Simulation summary

Compound & Symmetry & Method & Result \\
\hline
Cl$_4$H$_2$O$_2$Rb$_2$Se & Cmc2$_1$, orthorhombic & r2SCAN & switching energy barrier ΔE (upper limit) 139 meV atom⁻¹; polar well depth ΔE per atom (upper bound) 139 meV atom⁻¹; ideal polarisation reversal field (upper limit) 235 MV/cm \\
O$_7$STe$_2$ & Pmn2$_1$, orthorhombic & r2SCAN+rVV10 & switching energy barrier ΔE (upper limit) 140 meV atom⁻¹; polar well depth ΔE per atom (upper bound) 140 meV atom⁻¹ \\
GeMg$_2$N$_4$Si & Pmn2$_1$, orthorhombic & r2SCAN & switching energy barrier ΔE (upper limit) 242 meV atom⁻¹; polar well depth ΔE per atom (upper bound) 242 meV atom⁻¹; ideal polarisation reversal field (upper limit) 50.0 MV/cm \\
TaTeO5 & P1 & r2SCAN & switching energy barrier ΔE (upper limit) 77.6 meV atom⁻¹; polar well depth ΔE per atom (upper bound) 74.2 meV atom⁻¹; ideal polarisation reversal field (upper limit) 88.5 MV/cm \\